Calculated properties

Within r2SCAN+rVV10, PdSnSe2 (R-3m, No. 166) is found to have a mass per unit volume of 7.56 g/cm3, a decomposition energy (negative if stable) of 124 meV/atom, an E_coh of 3.67 eV/atom and a total DOS at the Fermi energy of 0.58 per eV per atom.